compound  symmetry  system  theory  remark  result
tetragonal InGa3N4  P-4m2  As dopant on a N site (AsN) (next to 2 Ga and 2 In), sublattice concentration 1/16  WC  -  calculated occupied-unoccupied gap 0.000 eV
orthorhombic V2Mo2Ge3Si5  Amm2  -  HSE12  -  D(E) averaged from about 0.4 eV below to about 0.4 eV above EF 0.265 states/eV per atom
tetragonal Ti2IrGe2  P4/mnc  -  HSE06  -  calculated bandgap 0.00 eV
hexagonal Sc5As3  P63/mcm  neutral vacancy on the Sc sublattice (VSc) (15-fold site), supercell of 48 atoms, under scandium-rich conditions  LDA  doubtful: it includes the strain energy of another functional's geometry  formation energy 2.61 eV
tetragonal Ir2RhPt  P4/mmm  neutral Pt-on-Ir antisite defect (PtIr), 32-atom supercell, referenced to the pure elements  BEEF-vdW  doubtful: it includes the strain energy of another functional's geometry  formation energy -0.03 eV
monoclinic Fe5Sn  P2/m  -  GGA-PBEsol  -  D(E) averaged from about 0.4 eV below to about 0.4 eV above EF 0.882 states/eV per atom; spin polarization ratio near the Fermi energy 1.16 %; maximum local spin moment 2.433 μ_B
tetragonal Mg2HgZn2Se5  I-4m2  As dopant on a Se site (AsSe) (next to 4 Mg), sublattice concentration 1/25  GGA-PBEsol  doubtful: the moment doesn't fit the electron count, so bands are partly filled on this k-mesh  total magnetization of the cell 0.502 μ_B; maximum local spin moment 0.163 μ_B
monoclinic RuCo2Ni2  C2/m  (100) surface, 10.8 Å thin film  SevenNet-0 (machine-learned potential)  -  surface energy γ 2.00 J m-2
hexagonal hafnium diboride  -  Cd dopant on a Hf site (CdHf), sublattice concentration 1/8  r²SCAN  -  energy of substitution 6.02 eV
tetragonal CdSn3Te4  P4/mmm  -  MACE-MPA-0 (machine-learned potential)  without LO-TO splitting  highest phonon wavenumber at q = 0 (without LO–TO splitting) 109 cm⁻¹
trigonal NiAuIn2  P-3m1  (10-10) surface, 3.6 Å thin film  HSE06  -  calculated bandgap 0.00 eV
Ru5AuGa6  Immm  -  PET-OMAD-S (machine-learned potential)  without LO-TO splitting  highest phonon wavenumber at q = 0 (without LO–TO splitting) 252 cm⁻¹
rhombohedral Ga5N2As2Sb  R3m  -  MACE-MPA-0 (machine-learned potential)  -  bulk modulus 70 GPa
monoclinic V2Co3  P21/m  -  HISS  -  D(E) averaged from about 0.4 eV below to about 0.4 eV above EF 0.455 states/eV per atom
rhombohedral WSi4C5  R3m  -  AM05  doubtful: it includes the strain energy of another functional's geometry  formation energy -0.01 eV atom⁻¹
pyrochlore indium pyrosilicate  -  Ga dopant on an In site (GaIn), sublattice concentration 1/8  r²SCAN  -  cell length a 9.415 Å; average distance from the dopant site to its 2 nearest neighbors 1.886 Å; relative change in volume per atom -0.853 %